Calculated properties

## HgS(10-10) (space group #186), t<sub>film</sub> = 3.7 Å
DFT-LDA results
theoretical smallest direct gap: 1.001 eV
observed: bulk HgS (red HgS, P3121): band gap = 2.1 eV

## Ga<sub>2</sub>TeSe (space group #156)
PBE+D3(BJ) results
formation energy: -0.42 eV per atom

## Na<sub>6</sub>Cl<sub>5</sub>Br (space group #10), Li dopant on a Na site (site 1 of 4), on 1 of 12 sublattice sites
DFT (PBE) results
theoretical widest gap near the Fermi level: 4.826 eV
theoretical gap between filled and empty levels: 4.826 eV

## In<sub>8</sub>Te<sub>4</sub>SeS<sub>3</sub>, free-standing 2D crystal
DFT (PBEsol) results
mean distance to the nearest neighbour: 2.682 Å
height between the outermost atoms: 5.497 Å
lattice constant a: 8.161 Å
mean distance from Se to its 3 nearest neighbours: 2.678 Å
mean distance from S to its 3 nearest neighbours: 2.572 Å

## SnGe<sub>3</sub>(001) (space group #12), d<sub>slab</sub> = 7.2 Å, hydrogen termination
PBE+D3(BJ) results
ionization energy: 4.88 eV

## ZrO2 (space group P42/nmc)
DFT (PBE) results
highest zone-centre vibration of the computed cell: 680.0 cm⁻¹

## VWMoSi<sub>6</sub> (space group #42)
DFT (PBE) results
formation energy: -0.42 eV per atom

## fluorite-type NiSi<sub>2</sub>(111), t<sub>film</sub> = 12.6 Å
DFT (PBE) results
work function: 4.55 eV
observed: NiSi2 (Fm-3m): work function = 5.03 eV

## Pt4AlGa7 (space group P-43m), Cd substituting for Ga (site 2 of 3), 1 in 28
DFT (PBEsol) results
remark: doubtful
substitution energy: 0.65 eV

## zincblende BSb
HSE06 hybrid DFT results
theoretical band gap: 1.31 eV

## Co<sub>2</sub>GaAl<sub>2</sub>(11-20) (space group #156), t<sub>film</sub> = 8.0 Å
DFT (PBE) results
work function: 4.56 eV

## Ti<sub>2</sub>SiGe(100) (space group #12), t<sub>film</sub> = 4.3 Å
r2SCAN meta-GGA results
remark: doubtful: it includes the strain energy of another functional's geometry
surface energy: 0.92 J/m²

## TiAl<sub>2</sub>N<sub>3</sub>(010) (space group #59), t<sub>film</sub> = 8.2 Å
PBE+rVV10L results
density of states within about 0.2 eV of the Fermi level: 0.139 states/eV per atom

## Ta<sub>2</sub>NbC<sub>3</sub>(10-10) (space group #164), t<sub>film</sub> = 5.4 Å
DFT (PBEsol) results
density of states within about 0.2 eV of the Fermi level: 0.367 states/eV per atom

## Ge3Si12P (space group P1), middle pair
r2SCAN meta-GGA results
lattice constant a: 7.759 Å
lattice constant b: 7.743 Å
lattice constant c: 12.68 Å
shortest distance between the two P atoms: 3.718 Å

## HfZnO3 (space group R32), neutral O interstitial, 40-atom cell
DFT (PBEsol) results
theoretical widest gap near the Fermi level: 3.430 eV
theoretical gap between filled and empty levels: 3.430 eV